{"compound": "the reaction BBr* + H* → HBr* + B* on Mo(110)", "method": "RPBE//rev-vdW-DF2", "remark": "not checked against measurements", "reaction energy (each species adsorbed separately) [eV]": 1.74}
{"compound": "the reaction CH2C(O)CHC(C)O* → CH2C(CH)O* + CCO* on Ru(0001)", "method": "optB88-vdW//rev-vdW-DF2", "remark": "not checked against measurements", "reaction energy (each species adsorbed separately) [eV]": 0.12}